Q: What does r2SCAN+rVV10 give for a single Mo adatom on Al(111) with Ti in a quarter of its top layer (remark: this method missed its lab check on metal adatoms; the added element's arrangement is assumed)?
A: The adatom adsorption energy E_ads (gas-phase atom as zero, negative if bound) is -2.552 eV.

Q: What does PBEsol give for a single Co adatom on Ru-substituted Cu(111) (Ru in 1/4 of the top layer) (remark: the same calculation in r2SCAN+rVV10 missed its lab check on metal adatoms; the added element's arrangement is assumed)?
A: The adatom adsorption energy E_ads (gas-phase atom as zero, negative if bound) is -4.082 eV.